Calculated properties

| Formula | Symmetry | System | Method | Remark | Result |
|---|---|---|---|---|---|
| the aqueous oxidation of the Ge-Si bond of GeH3-SiH3 (a cluster model of SiGe) by H2O2 with F⁻ | - | 3 further explicit waters, etchant at 1 mol/L, its parts already together, multistep oxidation | PBE0-D3(BJ)/SMD//B3LYP-D4 | this method missed its lab check | Gibbs energy of the reactant complex relative to the separated reactants (25 °C) 23.1 kJ/mol; Gibbs energy of the first transition state relative to the separated reactants (Si-F forms, 25 °C) 51.3 kJ/mol; Gibbs energy of the first intermediate relative to the separated reactants (with the bond whole, 25 °C) 43.6 kJ/mol; Gibbs energy of the second intermediate relative to the separated reactants (with the bond broken and nothing in its place, 25 °C) 62.0 kJ/mol; Gibbs energy of the third intermediate relative to the separated reactants (with the bond broken and nothing in its place, 25 °C) 57.9 kJ/mol; Gibbs energy of the fourth transition state relative to the separated reactants (Ge-O forms and O-O breaks, 25 °C) 95.7 kJ/mol |
| Al3Pt2 | P-3m1 | free-standing (01-12) slab, 0.85 nm thick,, thickness of 12 atomic planes | PBEsol on rescaled r2SCAN geometries | this method missed its lab check on elements' work functions | work function 4.69 eV |
| gaseous Ta(NtBu)(NMe2) | - | name: (tert-butylimido)(dimethylamido)tantalum | G0W0@ωB97X-D3(BJ)//ωB97X-D3(BJ) | not checked against measurements | binding energy of occupied level 7 (counted from the highest, with levels of like energy grouped) 12.9 eV; binding energy of occupied level 8 (counted from the highest, with levels of like energy grouped) 13.6 eV; binding energy of occupied level 9 (counted from the highest, with levels of like energy grouped) 13.7 eV; binding energy of occupied level 10 (counted from the highest, with levels of like energy grouped) 14.3 eV; binding energy of occupied level 11 (counted from the highest, with levels of like energy grouped) 15.0 eV; binding energy of occupied level 12 (counted from the highest, with levels of like energy grouped) 15.1 eV |
| CaMgSi2O6 glass | - | reaction Ca-O + HF → Ca-F + H-O of one molecule with one Ca-O bond, for cleavage of one typical Ca–O bond of length 2.26 Å, Ca center bound to 6 O, departing O bound to 1 Si and 3 Ca, angles at O of 90°, 117° and 127° to the bond | PBE0-D3(BJ) on r2SCAN+rVV10 geometries | a learned potential made the glass | computed gap of the cell at Γ (before the molecule comes) 6.59 eV |
| ZrSi2 (zirconium disilicide) | Cmcm | isolated [100] nanowire with a diameter of 0.59 nm, made, 6 atoms per unit cell, composition Zr2Si4 | r²SCAN | this method missed its lab check on elements' work functions; magnetic here, unlike the bulk, perhaps spuriously | work function 3.80 eV |
| a-InGaO (In:Ga = 1:5) | - | O atom (bonded to 3 Ga; 3.79 Å from the defect) at interstitial H (charge +1; as a hydroxyl; nearest metals Ga at 2.4 Å, Ga at 2.5 Å, Ga at 2.6 Å, Ga at 2.8 Å and Ga at 3.1 Å) | HSE06 on r2SCAN geometries | such values missed their lab check; a learned potential made the glass; includes a lasting rearrangement of the glass | quadrupole coupling C_Q of ¹⁷O 6.90 MHz |
| SiO2 on GaN(1-100) | - | Si atom (bonded to 3 O at 1.57 to 1.85 Å and 1 N at 1.79 Å; 2.2 Å from the defect's centre; 0.7 Å into the amorphous SiO2 from the interface) at an O vacancy (charge +2; 1.4 Å into the amorphous SiO2 from the interface) in a stack | r2SCAN ΔSCF on HSE06 geometries | atoms' shifts narrowly missed their lab check; one small model of the interface; the frozen core made Si's shifts 12% too large in test molecules; not converged with the cell's size | core-level Si 2p binding-energy shift (relative to the same atom without the defect) 1.95 eV |
| interstitial H in amorphous In-Si oxide (In:Si = 5:1) | - | 155-atom sample no. 3, Fermi level at the conduction band minimum, against ½H2 | HISS | a learned potential made the glass; the activation energy is too high, to judge by measurements on In-Ga-Zn oxides | lowest formation energy plus long-range migration barrier (charge +1) 0.50 eV |
| the gas-phase protolysis Si(CH3)4 + CH3CH2OH → Si(CH3)3(OCH2CH3) + CH4 | - | - | transition-state theory with Eckart tunneling on PW6B95-D3(BJ)//ωB97X-D3(BJ) | the same calculation in ωB97M-V missed its lab check on rates | log10 of the rate constant in cm³ molecule⁻¹ s⁻¹ (100 °C, high-pressure limit) -40.6; log10 of the rate constant in cm³ molecule⁻¹ s⁻¹ (200 °C, high-pressure limit) -35.0; log10 of the rate constant in cm³ molecule⁻¹ s⁻¹ (300 °C, high-pressure limit) -31.4; log10 of the rate constant in cm³ molecule⁻¹ s⁻¹ (400 °C, high-pressure limit) -28.9 |
| Si(SiH3)2(OH)-H + OH⁻ + N(CH3)4⁺ (aq), Si-H bond cleavage (Si cluster) | - | with 3 extra water molecules treated explicitly, 1 mol L⁻¹ preassembled etchant, via an associative pathway | PBE0-D3(BJ)/SMD//B3LYP-D4 | this method missed its lab check; rough, as its top isn't a saddle | Gibbs energy barrier at 25 °C (largest rise from the reactants or any minimum reached first) 62.5 kJ/mol; log10 of the Eyring rate per bond in s⁻¹ (25 °C, 1 mol/L of preassociated etchant) 1.8 |
| Al2O3 film on a cation-terminated (001) In0.5Ga0.5As substrate | - | added Si atom (bonded to 1 O at 1.70 Å and 1 As at 2.50 Å with an angle of 103°; 0.2 Å into the In0.5Ga0.5As from the interface) at a Ga dangling bond (backed by two As and one O) with Si in place of the Ga (charge 0; 0.2 Å into the In0.5Ga0.5As from the interface) in a stack | HSE | one small model of the interface; the alloy is an ordered stand-in | intrinsic-atomic-orbital (IAO) charge of Si (ground state) 0.54 e |
| O diffusion along the coincidence interface between Rh (111) and the Al-terminated (0001) face of α-Al2O3 | - | 3:1 surface unit cells, twist angle 30°, in-plane strain in Al2O3 of -2.2% and -2.2% | RPBE | the same calculation in r2SCAN missed its lab check; an idealized interface; some host atoms leave their sites in the lowest form; the cell's two interfaces act on each other across the thin layer | migration barrier of the interstitial O (along [-101]) 0.97 eV; migration barrier of the interstitial O (along [1-21]) 0.97 eV |
| wurtzite GaN | P63mc | B on Ga's site next to Fe on Ga's site, charge -1, spin 2, about C1 symmetry, nucleus: Ga with 4 N at 1.90 to 2.01 Å, 3.09 Å from the atom with the most spin | HSE | the isotropic part lacks core polarization | principal ⁶⁹Ga hyperfine value (smallest in size) 5.67 MHz; principal ⁶⁹Ga hyperfine value (middle in size) 6.74 MHz; principal ⁶⁹Ga hyperfine value (largest in size) 7.82 MHz |
| m-hafnium oxide | - | sulfur-barium pair (S(O)–Ba(Hf)), charge +1, spin 1/2, on the O site with 3 Hf at a mean 2.08 Å, about C1 symmetry, nucleus: S with 2 O at 1.66 to 2.02 Å, 3 Hf at 2.48 to 3.21 Å and 1 Ba at 2.84 Å, part of the defect and with the most spin | DD-PBE0 on HSE06 geometries | this charge is never the stable one | net spin on the atom (in its Voronoi cell) 0.497 electrons |
| hexagonal lanthanum oxide | - | zirconium-fluorine pair (Zr(La)–F(O)), charge -1, spin 1/2, on the O site with 6 La at a mean 2.73 Å, about C1 symmetry, nucleus: La with 7 O at 2.40 to 3.01 Å, 3.74 Å from the atom with the most spin | HSE | the cell is far too small for this state; the isotropic part lacks core polarization | principal ¹³⁹La hyperfine value (smallest in size) 7.74 MHz; principal ¹³⁹La hyperfine value (middle in size) 8.25 MHz; principal ¹³⁹La hyperfine value (largest in size) 33.7 MHz |
| the aqueous cleavage of the Si-H bond of SiH(NH2)2-H (a cluster model of hydrogen-rich nitride or polysilazane) by water | - | 3 further explicit waters, in pure water, associative path | LC-ωPBE-D3(BJ)/SMD//B3LYP-D4 | this method missed its lab check | Gibbs energy of the fourth transition state relative to the separated reactants (Si-O forms and 2 H transfers, 25 °C) 34.1 kJ/mol; Gibbs energy of the fourth intermediate relative to the separated reactants (adduct, 25 °C) -33.8 kJ/mol; Gibbs energy of the fifth transition state relative to the separated reactants (Si-H breaks, 25 °C) 31.1 kJ/mol; Gibbs energy of the fifth intermediate relative to the separated reactants (with the bond broken and a new group on the center, 25 °C) -1.5 kJ/mol; Gibbs energy of the sixth transition state relative to the separated reactants (H transfer, 25 °C) 2.5 kJ/mol; Gibbs energy of the product complex relative to the separated reactants (25 °C) -101.6 kJ/mol |
| AlIr | Pm-3m | cobalt-for-aluminum substitution (Co(Al)) | optB86b-vdW on r2SCAN geometries | not checked against measurements | solution energy (against bulk Co and bulk Al) 1.89 eV |
| β-silicon nitride | - | oxygen-phosphorus pair (O(i)–P(Si)), spin state with total moment 1 μB for defect charge 0 and 0 μB for defect charge -1 | HSE06 + one-dimensional multiphonon theory | it has rearranged away from the named sites; other routes probably dominate; near or past the s-wave limit, so it only shows fast capture; such values missed their lab check badly, and real capture can be far faster | direct multiphonon capture cross-section at 150 K (hole capture at charge -1) 1.6e-14 cm² |
| a-InGaO (In:Ga = 1:1) | - | O atom (bonded to 2 In and 1 Ga at 1.86 to 2.18 Å), defect-free quenched configuration #8 | LAK on r2SCAN geometries | such values missed their lab check; a learned potential made the glass | quadrupole coupling C_Q of ¹⁷O 5.02 MHz |
| B on Si's site with added H near the interface of SiO2 on Si0.75Ge0.25(001) strained to Si | - | distance from interface 1 into the Si0.75Ge0.25: 3.5 Å | TASK | one site in one model; one charge is only metastable; its depth differs with its charge; the same calculation in HSE06 missed its lab check | transition level above valence band of Si0.75Ge0.25 (-1/-2) 1.36 eV |
| short-circuited Ru(0001)/wurtzite AlN(0001)/Ru(0001) capacitor | - | 8 cation planes thick, hcp Ru strained to fit the film, abrupt single-domain model, with 1/3 H added for each outermost cation at its top interface, polarized away from the top interface, at the interface that the polarization points away from | r2SCAN+rVV10 | not checked against measurements | areal density of contacts from the film's Al to the electrode's Ru 12.0 per nm²; shortest length of contacts from the film's Al to the electrode's Ru 2.85 Å; mean length of contacts from the film's Al to the electrode's Ru 2.86 Å |
| NH3* → NH2* + H* on Ir(211) already carrying 9.1 × 10¹⁴ NH/cm² | - | A = 1.09 nm² | rev-vdW-DF2 | not checked against measurements; the layer rearranges into a higher form than its reference, and a lower one may exist | reaction energy (each species adsorbed separately) 0.45 eV |
| gaseous Co(NH2)(iPr-amd) | - | name: amido(N,N'-diisopropylacetamidinato)cobalt | ωB97X-D3(BJ) | - | shortest Co-N distance (center to ligand) 1.830 Å; longest Co-N distance (center to ligand) 2.052 Å; smallest N-Co-N angle 66 degrees; largest N-Co-N angle 171 degrees |
| W(110), with half a layer of O in threefold hollows (2×1) | - | Ti atom (in C6H18N3Ti; bonded to 3 N, and to 2 O of the surface) of the adsorbed product of the step Ti(NMe2)4 → Ti(NMe2)3* + NMe2*, coverage 0.88 per nm² | RPBE ΔSCF on r2SCAN+rVV10 geometries | its lab check passed, but had no case like this; its calibration, in a metal, may not carry over; the product may have lower forms; less sure for a transition metal in a compound | core-level Ti 2p3/2 binding energy (from the Fermi level, calibrated to one measured line) 455.22 eV |
| a parallel bilayer of GaSe-type AlSe on PtSe2 in AbC AbbA stacking | - | sites lettered from the bottom, anions in capitals, strained to a common lattice | rev-vdW-DF2 | not checked against measurements | valence band maximum relative to the vacuum above -5.417 eV; conduction band minimum relative to the vacuum above -4.261 eV |
| luzonite AlGa3As4 | - | boron-for-arsenic substitution (B(As)), alloy with ordered site occupancies | r2SCAN with HSE06 band edges | a further charge may be stable | highest stable charge 0.00 e; lowest stable charge -2 e |
| aqueous reaction H7FO6Si5 (SMILES F[Si]12O[SiH2]O[SiH](O[SiH2]O1)O[SiH2]O2) + H3PO4 → H10FO10PSi5 (SMILES O=P(O)(O)O[Si]1(F)O[SiH2]O[SiH](O[SiH2]O)O[SiH2]O1) | - | 1 M undissociated species in pure water, implicit solvent only | PBE0-D3(BJ)/SMD//B3LYP-D4 | checked against only a few measurements | Gibbs energy of reaction at 25 °C 11.5 kJ/mol |
| α-cristobalite SiO2(101) with single silanols (one OH per surface Si) at 4.9 per nm² | - | reaction O-H* + BCl3 → O-BCl2* + HCl (first ligand exchange), surface supercell of 1.63 nm² | HSE06-D3(BJ)//r2SCAN+rVV10 | r2SCAN+rVV10 missed its lab check on barriers; a lower path may exist; other bonds change too | activation barrier (from the adsorbed state) 0.39 eV; overall barrier (largest rise from any state to a later one, desorption included) 0.44 eV |
| Si2CN4 (silicon carbodiimide nitride) | Aea2 | zirconium-for-carbon substitution (Zr(C)), μ_Zr = -4.49 eV and μ_C = 0 eV, referenced to the elements | r2SCAN with HSE06 band edges | the host itself is unstable; the chemical potentials are unsure; not converged with the cell's size; not checked against measurements | formation energy with Fermi level at valence band top (charge +2) 1.99 eV; formation energy with Fermi level at valence band top (charge 0) 4.23 eV; formation energy with Fermi level in mid gap 4.23 eV |
| In-Ga-Zn oxide (amorphous, 1:2:1 metal atomic ratio) | - | Ga atom (bonded to 4 O; 3.33 Å from the defect) at an O vacancy holding one H (charge +1; as H on metal; the missing O was bonded to 1 In and 2 Ga; nearest metals Ga at 1.8 Å, Ga at 2.2 Å, In at 3.3 Å, In at 3.4 Å and Ga at 3.5 Å) | r²SCAN | not checked against measurements; a learned potential made the glass; without the cell's charged background, about 0.2 eV higher per unit of positive charge; with the core hole its sign may differ | initial-state Ga 1s binding-energy shift (relative to its element's mean in the defect-free film) -0.26 eV; initial-state Ga 1s binding-energy shift (relative to the same atom without the defect) -0.04 eV |
| bromine adatom on Si-terminated Mo3Si(110) bearing 14.8 preadsorbed Si atoms per square nanometre | - | A = 1.35 nm² | rev-vdW-DF2 | this method missed its lab check on clean surfaces; the surface itself rearranges; the layer has a lower arrangement that the search missed | adsorption energy (negative if bound) -2.83 eV; change in adsorption energy from the clean surface (positive if weaker) 0.11 eV |
| Si–Si oxidation reaction between the HO2⁻ anion and the SiH2(SiH3)–SiH3 molecular cluster model of silicon in water | - | 1 additional explicit water molecule(s), etchant 1 mol/L, stepwise oxidation | ωB97M-V/SMD//B3LYP-D4 | this method missed its lab check; with so few waters the barrier may be far off | Gibbs energy barrier at 25 °C (largest rise from the reactants or any minimum reached first) 36.5 kJ/mol; log10 of the Eyring rate per bond in s⁻¹ (25 °C, 1 mol/L of etchant) 6.4; log10 of the second-order Eyring rate constant per bond in L mol⁻¹ s⁻¹ (25 °C, dilute limit) 6.4 |